First-principles data

Calculations on the TiTaW₄ (100) surface (space group Cmmm) (6.7 Å thin film) with r²SCAN yield a density of states within about 0.2 eV of the Fermi level of 1.115 states/eV per atom. Calculations on Zr₂Ge (space group I4/mcm) with HSE yield a density of states within about 0.2 eV of the Fermi level of 0.338 states/eV per atom. With HSE, we obtain for the (110) surface of ScRhCuAl (space group F-43m) (13.1 Å film) a density of states within about 0.2 eV of the Fermi level of 0.474 states/eV per atom. With r²SCAN, we obtain for a (100)-oriented slab of IrNi₄ (~8 Å thick ({310} of the parent cubic lattice), outermost Ni replaced by Fe) a density of states within about 0.2 eV of the Fermi level of 0.815 states/eV per atom, a spin polarisation near the Fermi level of -51.30 % and a largest spin moment on one atom of 3.360 μB. Calculations on LaY₂In₆ (space group P6/mmm) with MS-PBEl (remark: doubtful) yield a density of states within about 0.2 eV of the Fermi level of 0.420 states/eV per atom. Calculations on the (100) surface of ZrTi3V2C6 (space group C2/m) (13.7 Å film) with r2SCAN+D3(BJ)-ATM+SOC yield a density of states within about 0.2 eV of the Fermi level of 0.387 states/eV per atom. With DFT-LDA, we obtain for InGaPSb (space group P3m1) a density of states within about 0.2 eV of the Fermi level of 0.166 states/eV per atom and a mean Fermi velocity of 3.485 10⁵ m/s. Calculations on the ZrCu₂In (110) surface (space group Fm-3m) (6.7 Å thin film) with vdW-DF-cx yield a density of states within about 0.2 eV of the Fermi level of 0.644 states/eV per atom. Calculations on the Pd₅Ag (110) surface (space group P4/mmm) (11.7 Å thin film) with HISS (remark: doubtful) yield a density of states within about 0.2 eV of the Fermi level of 0.710 states/eV per atom. Calculations on the Ba₂Pt₃Zn₆ (10-10) surface (space group P-62m) (20.3 Å thin film) with GGA-PBEsol yield a density of states within about 0.2 eV of the Fermi level of 0.423 states/eV per atom. With HSE, we obtain for the Co₂PtPd (100) surface (space group P4/nmm) (6.6 Å thin film) a density of states within about 0.2 eV of the Fermi level of 0.291 states/eV per atom, a spin polarisation near the Fermi level of -16.61 % and a largest spin moment on one atom of 2.497 μB. With BLYP, we obtain for MgYZn (space group P-62m) a density of states within about 0.2 eV of the Fermi level of 0.846 states/eV per atom.